Calculated properties

## α-cristobalite SiO2(101) surface with 4.9 single silanols/nm², etch step (*O)SnF3 + HF(g) → *OH + SnF4(g) (HF breaking the last Sn-O back bond; once the site has reacted with 2 HF; Sn in place of the reacting Si atom; the site also has a dative bond to *OH), periodic slab with a lateral area of 1.63 nm²
transition-state theory on HSE06-D3(BJ)//r²SCAN+rVV10 results
remark: r2SCAN+rVV10 missed its lab check on barriers; the products lie above the transition state; this method's largest rise lies between other states
log10 of the reaction rate per free site in s⁻¹ from the gas phase at 1 Torr and 25 °C: -3.4
log10 of the reaction rate per free site in s⁻¹ from the gas phase at 1 Torr and 250 °C: -1.0
log10 of the reaction rate per free site in s⁻¹ from the gas phase at 1 Torr and 600 °C: 0.4
common logarithm of the rate coefficient in s⁻¹ for crossing the barrier from the adsorbed state at 25 °C: -3.3
common logarithm of the rate coefficient in s⁻¹ for crossing the barrier from the adsorbed state at 250 °C: 3.5
common logarithm of the rate coefficient in s⁻¹ for crossing the barrier from the adsorbed state at 600 °C: 7.1

## Ge(110) whose top-layer Ge atoms each carry one F, etch step (*Ge)(*GeF)2GeF + NH3(g) → (*Ge)(*GeF)2Ge(NH2) + HF(g) (NH3 replacing F), lateral cell area of 1.36 nm²
transition-state theory on HSE06-D3(BJ)//r²SCAN+rVV10 results
remark: r2SCAN+rVV10 missed its lab check on barriers; the products lie above the transition state
log10 of the reaction rate per free site (s⁻¹) from the gas at 1 Torr and 250 °C: 4.0
log10 of the reaction rate per free site (s⁻¹) from the gas at 1 Torr and 600 °C: 3.1
log10 of the unimolecular rate constant in s⁻¹ at 25 °C, adsorbed state to transition state: 2.8
log10 of the unimolecular rate constant in s⁻¹ at 250 °C, adsorbed state to transition state: 6.7
log10 of the unimolecular rate constant in s⁻¹ at 600 °C, adsorbed state to transition state: 8.7

## Si(110), with one H on each top Si atom, etch step F2(g) → F (on the site's neighbour Si) + F (on the site's own Si), with the surface's Si-Si parted (the first reaction of F2 near the Si-Si back bond of (*Si)(*SiH)SiF2; once the site has reacted with 1 HF), 1.25 nm² cell
transition-state theory on r²SCAN+rVV10 results
remark: this method missed its lab check on barriers; another bond may react more easily; the saddle may be that of another motion
log10 of the reaction rate per free site in s⁻¹ from the gas phase at 1 Torr and 25 °C: 4.9
log10 of the reaction rate per free site in s⁻¹ from the gas phase at 1 Torr and 250 °C: 4.5
log10 of the reaction rate per free site in s⁻¹ from the gas phase at 1 Torr and 600 °C: 4.4

## β-Si3N4(10-10) surface with 4.5 NH2 groups and 4.5 NH groups per nm², etch step (*N)SiF3 + HF(g) → *NH + SiF4(g) (HF breaking the last Si-N back bond, with a neighbouring group of the surface as the proton's relay; once the site has reacted with 2 HF; the site also has a dative bond to *NH2), periodic slab with a lateral area of 1.32 nm²
transition-state theory on HSE06-D3(BJ)//r²SCAN+rVV10 with a ωB97M-V cluster correction results
remark: r2SCAN+rVV10 missed its lab check on barriers
log10 of the reaction rate per free site in s⁻¹ from the gas phase at 1 Torr and 250 °C: -2.6
log10 of the reaction rate per free site in s⁻¹ from the gas phase at 1 Torr and 600 °C: 0.7
common logarithm of the rate coefficient in s⁻¹ for crossing the barrier from the adsorbed state at 25 °C: -11.3
common logarithm of the rate coefficient in s⁻¹ for crossing the barrier from the adsorbed state at 250 °C: 0.3
common logarithm of the rate coefficient in s⁻¹ for crossing the barrier from the adsorbed state at 600 °C: 6.5